Q: What does r2SCAN on HSE06 geometries give for Tc on the Ti site (Tc_Ti) in antiferrodistortive TiSrO3 (charge 0, spin 3/2, about C1 symmetry, nucleus: O with 1 Tc at 1.97 Å, 1 Ti at 1.99 Å and 3 Sr at 2.65 to 2.77 Å, 1.97 Å from the atom with the most spin) (remark: some of the distortion may be the host's own; in a test radical the isotropic part was over 25% off the all-electron value)?
A: The a_iso(¹⁷O) is -3.71 MHz and the anisotropic ¹⁷O hyperfine coupling constant b (A∥ = a + 2b) is 2.81 MHz.

Q: What does PBEsol on r2SCAN geometries give for V migration by the vacancy mechanism in RuSi [Pm-3m] (on Ru's site, paired with a vacancy of Ru) (remark: not checked against measurements)?
A: The impurity–vacancy binding energy (positive if attractive) is -0.19 eV.

Task: estimate the DFT-PBEsol result for Mg at the Rh(111)/TaN(0001) coincidence interface with Ta-terminated WC-type TaN (one solute per 1.00 nm² of interface, lattice-matched at 16:13 surface cells with a 13.9° twist, mismatch strain of 1.5% and 1.5% taken up by TaN) (remark: not checked against measurements; an idealized interface, with no sites tried inside the TaN).
Answer: minimum segregation energy over all sites, relative to a substitutional site in bulk Rh (negative if bound) -0.17 eV

Q: What does RPBE at r2SCAN's lattice give for N on O's site next to Si on Y's site in cubic Y2O3 [Ia-3] (charge +1, C1 symmetry)?
A: The interatomic distance d_Si–O from the defect Si, averaged over 3 adjacent O atoms is 1.706 Å and the N-Si bond distance at the defect site is 1.783 Å.

Task: estimate the ωB97X-D3(BJ) result for the WBr5 + PH3 → W(PH2)Br4 + HBr protolysis transition state in the gas phase (doublet PES).
Answer: length of the forming H–Br bond 1.54 Å and forming-bond H-Br Mayer BO 0.69

Q: What does RPBE//PBE0-D3(BJ) give for the gas-phase reaction CH2CCHNCH2 → CH2NCHCCH + H (remark: not checked against measurements)?
A: The enthalpy change for the reaction at 298 K is 332.7 kJ/mol.

Q: What does RPBE give for a Ga dangling bond (backed by three N) near the interface of SiO2 on the polar faces of Al0.25Ga0.75N (0.6 Å into the Al0.25Ga0.75N from interface 1, the metal face, (0001), of Al0.25Ga0.75N against SiO2, total charge 0, reaction: among the atoms of Ga• + H2S, a step that breaks Ga-O and S-H and forms Al-S, Ga-O and O-H) (remark: one path at one site in one model; a more direct path may be much lower; not checked against measurements)?
A: The E_a (forward) is 0.88 eV and the reverse activation energy is 1.21 eV.

Task: estimate the PBEsol on HSE06 geometries result for a defect pair of B on the Si site and B on the Si site (B_Si–B_Si) in sinoite (Si2N2O) (q = -1, S = 1/2, approximately C1 symmetry).
Answer: total spin population on the B atoms -0.02 electrons, total spin population on the N atoms 0.88 electrons, total spin population on the O atoms 0.12 electrons and total spin population on the Si atoms 0.02 electrons

Q: What does LAK on r2SCAN geometries give for a Zn atom (bonded to 4 O at 1.95 to 2.05 Å) in amorphous In-Zn oxide (In:Zn = 1:3) (defect-free, quenched sample 6) (remark: such values missed their lab check; a learned potential made the glass)?
A: The ⁶⁷Zn quadrupole coupling C_Q (eQV_zz/h) is 18.8 MHz.

Q: What does DD-PBE0 on HSE06 geometries give for a defect pair of P on the Si site and N on the O site (P_Si–N_O) in ZrSiO4 [I41/amd, tetragonal] (charge -1, spin 1/2, about C1 symmetry, nucleus: P with 3 O at 1.55 to 1.57 Å and 1 N at 1.56 Å, part of the defect, 3.68 Å from the atom with the most spin) (remark: this charge is never the stable one; the isotropic part lacks core polarization)?
A: The ³¹P Fermi contact hyperfine constant is 0.90 MHz and the ³¹P anisotropic hyperfine coupling constant b (A∥ = a + 2b) is 1.71 MHz.

Task: estimate the ωB97M-V/C-PCM//B3LYP-D4 result for acid hydrolysis of the B-O bond in BF2-OSi(OH)3 (a borosilicate glass cluster model) with H3O⁺ in aqueous solution (1 M etchant, 3 more waters treated explicitly, associative channel) (remark: this method missed its lab check).
Answer: Gibbs free energy of the product complex relative to the separated reactants at 25 °C 17.8 kJ/mol

Task: estimate the LAK on r2SCAN geometries result for a Zn atom (bonded to 4 O at 1.96 to 2.11 Å) in indium zinc oxide (amorphous, 1 In per 2 Zn) (no defects, quench #5) (remark: such values missed their lab check; a learned potential made the glass; the sign means little, as η is near 1).
Answer: ⁶⁷Zn quadrupole coupling C_Q (eQV_zz/h) 23.2 MHz

Task: estimate the DFT-r2SCAN result for W on the Ga site (W_Ga) in AlGa7As8 [F-43m, cubic] (atomically ordered alloy, substitution at the 4a Wyckoff site, 4 neighbouring As atoms, average site–As distance 2.46 Å) (remark: this charge state isn't settled).
Answer: Bader charge on W for defect charge state q = 0 0.87 e

Task: estimate the DFT-r2SCAN result for an O atom (bonded to 3 In; 3.67 Å from the defect) at interstitial H (charge -1; as H on metal; nearest metals Zn at 1.6 Å, In at 2.4 Å, Ga at 2.9 Å, In at 3.0 Å and In at 3.0 Å) in amorphous indium gallium zinc oxide with an atomic ratio of In:Ga:Zn = 4:1:1 (remark: not checked against measurements; a learned potential made the glass; usually not the lowest form at this charge; without the cell's charged background, about 0.2 eV higher per unit of positive charge; with the core hole its sign may differ).
Answer: initial-state chemical shift of the O 1s binding energy from its mean in the defect-free film -0.23 eV and initial-state ΔBE(O 1s) vs. the same atom without the defect 0.02 eV

Q: What does DFT-r2SCAN give for an In atom (bonded to 5 O; 4.00 Å from the defect) at an O vacancy (charge +2; the missing O was bonded to 2 In, 1 Ga and 1 Zn; nearest metals In at 2.1 Å, Zn at 2.3 Å, Ga at 2.5 Å, In at 2.7 Å and In at 3.4 Å) in amorphous indium gallium zinc oxide with an atomic ratio of In:Ga:Zn = 4:2:3 (remark: not checked against measurements; a learned potential made the glass; without the cell's charged background, about 0.2 eV higher per unit of positive charge; with the core hole its sign may differ)?
A: The initial-state chemical shift of the In 1s binding energy from its mean in the defect-free film is 0.10 eV and the initial-state ΔBE(In 1s) vs. the same atom without the defect is -0.01 eV.

Q: What does r2SCAN ΔSCF on r2SCAN+rVV10 geometries give for a Cl atom (bonded to Ta) of intact adsorbed TaCl5 on bare (10-10) face of AlN (surface coverage 1.08 nm⁻²) (remark: its lab check passed, but had no case like this; partly dissociated, with a bond stretched by over 18%; at best metastable, as a reacted form is lower)?
A: The E_B(Cl 2p3/2) (adsorbate-free surface E_vac = 0, calibrated to one experimental line) is 203.21 eV.